When AlB2-type TaB2 (P6/mmm, no. 191) is calculated with DFT-PBEsol, the mass per unit volume is 12.42 g/cm^3, the average nearest-neighbour interatomic distance is 1.995 angstrom, the a-axis lattice constant is 3.084 angstrom, the unit-cell edge length c is 3.288 angstrom and the avg. NN distance at the Ta site (12 neighbors) is 2.424 angstrom. Experiment gives TaB2 (P6/mmm) a density of 12.5 g/cm³ and a = 3.088, c = 3.226 Å (hexagonal).

We ran r²SCAN+D3(BJ) on W2ZrS5Te (P3m1, no. 156) and found that its mass per unit volume is 6.749 g/cm^3, its average nearest-neighbour interatomic distance is 2.498 angstrom, its a-axis lattice constant is 3.352 angstrom, its unit-cell edge length c is 18.88 angstrom and its avg. NN distance at the Zr site (6 neighbors) is 2.525 angstrom.

We ran DFT-r2SCAN on ScTi2VO6 (R3) (R3 order with 62% unlike pairs) and found that its mass per unit volume is 4.434 g/cm^3, its average nearest-neighbour interatomic distance is 1.988 angstrom, its a-axis lattice constant is 5.159 angstrom and its unit-cell edge length c is 28.04 angstrom.

When Ir6Al5Si (Cmmm, no. 65) is calculated with DFT-PBEsol, the mass per unit volume is 13.66 g/cm^3, the average nearest-neighbour interatomic distance is 2.556 angstrom, the a-axis lattice constant is 4.266 angstrom, the length of lattice vector b is 12.81 angstrom, the unit-cell edge length c is 5.858 angstrom and the avg. NN distance at the Ir site (14 neighbors) is 2.760 angstrom.

We ran DFT-PBEsol on Sn3Mg2SeTe4 (R3m) and found that its mass per unit volume is 5.870 g/cm^3, its average nearest-neighbour interatomic distance is 3.005 angstrom, its a-axis lattice constant is 4.306 angstrom, its unit-cell edge length c is 52.55 angstrom and its avg. NN distance at the Mg site (6 neighbors) is 2.983 angstrom.

We ran DFT-PBEsol on UCu2 (Cmcm, no. 63) and found that its mass per unit volume is 12.73 g/cm^3, its average nearest-neighbour interatomic distance is 2.541 angstrom, its a-axis lattice constant is 3.937 angstrom, its length of lattice vector b is 10.07 angstrom, its unit-cell edge length c is 4.808 angstrom and its Cu-site bond distance averaged over the first neighbor shell is 2.674 angstrom.

When TaSi6C3Ge4 (R3m, no. 160) is calculated with DFT-r2SCAN, the mass per unit volume is 4.843 g/cm^3, the average nearest-neighbour interatomic distance is 2.099 angstrom, the a-axis lattice constant is 3.552 angstrom, the unit-cell edge length c is 63.66 angstrom and the avg. NN distance at the Ta site (3 neighbors) is 2.141 angstrom.

We ran DFT-PBEsol on CsCdAs3O6 (R3, no. 146) and found that its mass per unit volume is 4.296 g/cm^3, its average nearest-neighbour interatomic distance is 1.907 angstrom, its a-axis lattice constant is 9.737 angstrom, its unit-cell edge length c is 7.995 angstrom and its avg. NN distance at the As site (2 neighbors) is 1.765 angstrom.

We ran DFT-r2SCAN on Co2Al2Pb (P-3m1, no. 164) and found that its mass per unit volume is 8.191 g/cm^3, its average nearest-neighbour interatomic distance is 2.412 angstrom, its a-axis lattice constant is 4.249 angstrom, its unit-cell edge length c is 4.915 angstrom and its avg. NN distance at the Pb site (6 neighbors) is 2.562 angstrom.

When Ir2PtNi (Cmcm, no. 63) is calculated with DFT-r2SCAN, the mass per unit volume is 19.39 g/cm^3, the average nearest-neighbour interatomic distance is 2.620 angstrom, the a-axis lattice constant is 7.515 angstrom, the length of lattice vector b is 7.679 angstrom, the unit-cell edge length c is 3.789 angstrom and the closest interatomic contact involving platinum is 2.635 angstrom.

When Yb3Ag2HgGe3 (Cm, no. 8) is calculated with DFT-r2SCAN, the mass per unit volume is 10.08 g/cm^3, the average nearest-neighbour interatomic distance is 2.811 angstrom, the a-axis lattice constant is 14.30 angstrom, the length of lattice vector b is 8.533 angstrom, the unit-cell edge length c is 7.180 angstrom and the β (conventional cell) is 119.9 °.

When MgCoSn2 (Cmcm, no. 63) is calculated with DFT-r2SCAN, the mass per unit volume is 6.987 g/cm^3, the average nearest-neighbour interatomic distance is 2.668 angstrom, the a-axis lattice constant is 3.950 angstrom, the length of lattice vector b is 9.912 angstrom, the unit-cell edge length c is 7.787 angstrom and the avg. NN distance at the Co site (9 neighbors) is 2.727 angstrom.

We ran r²SCAN+rVV10 on Pd2Se3 (R-3m) and found that its mass per unit volume is 7.875 g/cm^3, its average nearest-neighbour interatomic distance is 2.525 angstrom, its a-axis lattice constant is 3.703 angstrom, its unit-cell edge length c is 23.96 angstrom and its Se-site bond distance averaged over the first neighbor shell is 2.583 angstrom.

When TiVAl (I4mm, no. 107) is calculated with DFT-PBEsol, the mass per unit volume is 4.629 g/cm^3, the average nearest-neighbour interatomic distance is 2.650 angstrom, the a-axis lattice constant is 3.178 angstrom, the unit-cell edge length c is 8.934 angstrom and the avg. NN distance at the Ti site (12 neighbors) is 2.827 angstrom.

When NaBeBi (P4/nmm) is calculated with DFT-HSE06, the mass per unit volume is 5.854 g/cm^3, the average nearest-neighbour interatomic distance is 2.824 angstrom, the a-axis lattice constant is 4.294 angstrom, the unit-cell edge length c is 7.416 angstrom and the avg. NN distance at the Bi site (4 neighbors) is 2.636 angstrom.

We ran DFT-PBEsol on LaIrGaSi (Cmcm, no. 63) and found that its mass per unit volume is 8.997 g/cm^3, its average nearest-neighbour interatomic distance is 2.636 angstrom, its a-axis lattice constant is 4.284 angstrom, its length of lattice vector b is 17.40 angstrom, its unit-cell edge length c is 4.249 angstrom and its avg. NN distance at the Ir site (5 neighbors) is 2.445 angstrom.